Simulation summary

DFT (r2SCAN) predicts that Rh2IrGe4 (space group No. 12) (remark: metallic, and in good metals electrons carry most of the heat) has a ratio of bulk modulus to shear modulus of 2.29, a P-wave velocity VP of 4.72 km s⁻¹, a shear wave velocity of 2.48 km s⁻¹, an average elastic wave velocity vm of 2.77 km s⁻¹, a Debye temperature of 319 K and a κL,min of 0.80 W/m·K.
DFT (r2SCAN) predicts that CaAgAs (space group P21/m) has a DOS at EF of 0.001 per eV per atom.
DFT (r2SCAN) predicts that SrCaIr2N2 (space group No. 115) (remark: metallic, and in good metals electrons carry most of the heat) has a ratio of bulk modulus to shear modulus of 2.08, a P-wave velocity VP of 4.87 km s⁻¹, a shear wave velocity of 2.64 km s⁻¹, an average elastic wave velocity vm of 2.94 km s⁻¹, a Debye temperature of 337 K and a κL,min of 0.84 W/m·K.
r2SCAN+rVV10 gives CaEuPBr (space group No. 160) a Br quadrupolar coupling constant CQ (absolute value) of 14.6 MHz and a highest nuclear quadrupole resonance frequency of bromine of 7.29 MHz.
DFT (r2SCAN) gives K2SrSn4 (space group No. 15) a DOS at EF of 0.12 per eV per atom.
DFT (r2SCAN) predicts that Ni2RuRh (space group No. 119) has a nickel 3d density of states at the Fermi energy per eV per nickel atom of 0.89, a ruthenium 4d density of states at the Fermi energy per eV per ruthenium atom of 1.15 and a rhodium 4d density of states at the Fermi energy per eV per rhodium atom of 0.74.
hybrid DFT (HSE06) predicts that FrKTe4 (space group No. 123) has a theoretical Eg (with SOC) of 0.00 eV.
DFT (r2SCAN) gives Lu7Pd2Te2 (space group No. 44) an Im ε_inter at ħω = 3 eV of 7.4 and an Im ε_inter at ħω = 5 eV of 8.5.
DFT (r2SCAN) predicts that Mg2Ir2Sn (space group No. 71) has a formation enthalpy of -0.37 eV per atom.
DFT (r2SCAN) predicts that CaY2Sc (space group No. 123) has an electron occupation of the 4d subshell per yttrium atom of 2.2, an occupied Y 4d band center relative to the Fermi level of -1.05 eV, an electron occupation of the 3d subshell per scandium atom of 1.8 and an occupied Sc 3d band center relative to the Fermi level of -0.97 eV.
DFT (r2SCAN) gives ScNbSn (space group No. 129) (remark: elastically unstable) a calculated density of 6.55 g/cm^3.
DFT (r2SCAN) gives Sc6Sn2CN (space group No. 123) an absorption cross section per unit volume of a small sphere in water from 400 to 700 nm of 13 μm²/μm³ and an absorption cross section per unit volume of a small sphere in water from 700 to 1350 nm of 5.5 μm²/μm³.
DFT (r2SCAN) gives Ti4Ge2CO (space group No. 164) an absorption cross section per unit volume of a small sphere in water from 400 to 700 nm of 16 μm²/μm³ and an absorption cross section per unit volume of a small sphere in water from 700 to 1350 nm of 4.8 μm²/μm³.
DFT (r2SCAN) gives CoRh2 (space group P-3m1) a main component Vzz of the EFG tensor at Co of -1.89 ×10²¹ V/m², a quadrupole asymmetry parameter for cobalt of 0.00, a Co quadrupolar coupling constant CQ (absolute value) of 19.2 MHz, a highest nuclear quadrupole resonance frequency of cobalt of 4.11 MHz, a main component Vzz of the EFG tensor at Rh of -1.29 ×10²¹ V/m² and a quadrupole asymmetry parameter for rhodium of 0.00.
DFT (r2SCAN) predicts that Hf2Pt2In (space group No. 127) has a hafnium 5d density of states at the Fermi energy per eV per hafnium atom of 0.53, a platinum 5d density of states at the Fermi energy per eV per platinum atom of 0.16, an indium 5s density of states at the Fermi energy per eV per indium atom of 0.026 and an indium 5p density of states at the Fermi energy per eV per indium atom of 0.24.
r2SCAN+U gives AgNiP4O12 (space group No. 15) an electron effective mass mn* (density of states) of 18 mₑ, an effective density of states in the conduction band at room temperature of 1.9e+21 cm^-3, an energy separation to the next conduction band of the same spin of 0.00 eV, an effective hole mass of 9.5 mₑ, a hole density-of-states effective mass of 5.8 mₑ and a NV (300 K) of 3.5e+20 cm^-3.
DFT (r2SCAN) gives Ca3ZnGa (space group No. 63) a L* (CIELAB colour) of 82, a CIELAB a* (+ red, − green) of 2, a b* (CIELAB color) of 10 and a colour coordinate C* (CIELAB) of 10.
DFT (r2SCAN) gives ZnGa2Bi2 (space group No. 127) an unscreened Drude plasma frequency ħω_p of 7.24 eV, a lowest plasmon energy of 13.70 eV, a plasmonic figure of merit −ε′/ε″ at 633 nm of 2.0, a solar-weighted absorptance of an optically thick sample of 15 %, a VLT (10 nm film) of 19 % and a hyperbolic bandwidth of 0.00 eV.
hybrid DFT (HSE06) predicts that Sc6Se5 (space group C2/m) has a theoretical E_gap of 0.00 eV.
DFT (r2SCAN) predicts that Yb2Pd3Ge5 (space group Ibam) has a D(EF) with spin-orbit interaction of 1.03 per eV per atom.
r2SCAN+rVV10 predicts that C9H7BN10 (space group No. 2) has a theoretical smallest direct band-gap energy Eg,dir of 2.77 eV.
r2SCAN+rVV10 predicts that BaLaAuTe2Se (space group No. 63) has a gold 5d band centre (filled states only, valence band top at zero) of -3.83 eV, an electron occupation of the 5s subshell per tellurium atom of 1.8, a tellurium 5s band centre (filled states only, valence band top at zero) of -10.57 eV, an electron occupation of the 5p subshell per tellurium atom of 4.8, a tellurium 5p band centre (filled states only, valence band top at zero) of -2.05 eV and an electron occupation of the 4p subshell per selenium atom of 4.9.
DFT (r2SCAN) gives WCoIr2 (space group Cmcm) a D(EF) with spin-orbit interaction of 0.51 per eV per atom and a cohesive energy Ec including the spin-orbit interaction of 6.50 eV per atom.
DFT (r2SCAN) gives SrIrCu2 (space group R3m) a main component Vzz of the EFG tensor at Sr of -9.38 ×10²¹ V/m², a quadrupole asymmetry parameter for strontium of 0.00, a Sr quadrupolar coupling constant CQ (absolute value) of 69.2 MHz and a highest nuclear quadrupole resonance frequency of strontium of 11.5 MHz.